Simulation summary

When a Ga atom (bonded to 4 O at 1.82 to 1.86 Å) in amorphous InGaZnO4 (a-InGaZnO4) (defect-free, melt-quenched sample 5) is calculated with HSE06 on r2SCAN geometries (remark: such values missed their lab check; a learned potential made the glass), the ⁷¹Ga NMR quadrupolar coupling parameter C_Q is 11.0 MHz.